Calculated properties

1. rhombohedral Th₂CN (R3̄m, rhombohedral), (101̄7) face: r²SCAN surface energy 1.2 J/m^2
2. cubic Laves phase HfNi₂, (110) face, non-spin-polarized: r²SCAN surface energy 2.4 J/m^2
3. Sc4Pd3In (R-3m), (01-18) surface: r²SCAN surface energy 1.2 J/m^2
4. MgSiAsP (Cc), (221) surface: r²SCAN surface energy 0.8 J/m^2
5. orthorhombic CaCo₂Si₃ (Cmcm, orthorhombic), (110) face, non-spin-polarized: r²SCAN surface energy 1.5 J/m^2
6. Sr2PdIn6 (P-3m1), (10-10) surface: r²SCAN surface energy 0.6 J/m^2
7. monoclinic Sc₃S₄ (C2/m, monoclinic), (311̄) face: r²SCAN surface energy 0.6 J/m^2
8. triclinic CaLu₇Bi₈O₃₂ (P1, triclinic), (111) face: r²SCAN (remark: perhaps lowered by a distortion) surface energy 0.9 J/m^2
9. cubic AuZnAl (F4̄3m, cubic), (111) face: r²SCAN surface energy 0.9 J/m^2
10. Nb2SnB (P63/mmc), (0001) surface: r²SCAN surface energy 1.9 J/m^2
11. triclinic Y₆Bi₁₇CoO₃₆ (P1, triclinic), (011) face: r²SCAN surface energy 0.5 J/m^2
12. orthorhombic Sc₁₅RhMo₈O₄₈ (Fmm2, orthorhombic), (010) face: r²SCAN (remark: may be polar) surface energy 1.0 J/m^2
13. orthorhombic Ca₆Pt₅ (Immm, orthorhombic), (100) face: r²SCAN surface energy 0.8 J/m^2
14. CsCl-type OsAl, (221) face: r²SCAN surface energy 2.7 J/m^2
15. HfSeI (P42/mmc), (001) surface: r²SCAN surface energy 0.2 J/m^2
16. trigonal Ti₃C₂ (P3̄m1, trigonal), (101̄3) face: r²SCAN surface energy 2.0 J/m^2
17. rhombohedral Pd₃Se₄ (R3̄m, rhombohedral), (0001) face: vdW-DF-cx surface energy 0.4 J/m^2
18. orthorhombic La₂Pd₅Cu₅ (Pmmm, orthorhombic), (120) face: r²SCAN surface energy 1.4 J/m^2
19. hexagonal BaAu₅ (P6/mmm, hexagonal), (213̄1) face: r²SCAN surface energy 0.8 J/m^2
20. orthorhombic Sc₃GeSe₂ (Immm, orthorhombic), (001) face: r²SCAN surface energy 0.9 J/m^2
21. orthorhombic BaW₂O₆ (Cmcm, orthorhombic), (111) face: r²SCAN surface energy 1.0 J/m^2
22. orthorhombic Mn₃Pd₇ (Cmmm, orthorhombic), (311) face: r²SCAN surface energy 1.6 J/m^2
23. tetragonal Mo₉NiSi₆ (I4̄2m, tetragonal), (321) face, non-spin-polarized: r²SCAN surface energy 2.4 J/m^2
24. rhombohedral Al₂Hf₅N₃ (R3̄m, rhombohedral), (011̄2) face: r²SCAN+rVV10 surface energy 2.0 J/m^2